First-principles data

Crystal	Symmetry	System	Method	VBM depth below vacuum [eV]
InGaPAs	R3m	(11-20) surface, 12.4 Å film	PBEsol+D3(BJ)	4.99